* B at the Cu Σ3 (112)[1-10] symmetric tilt GB (fcc), solute in its most stable interstitial site, area per solute 0.63 nm²: r2SCAN meta-GGA (remark: this method missed its lab check) ΔE_seg from a bulk Cu interstitial site (negative = attractive) -1.09 eV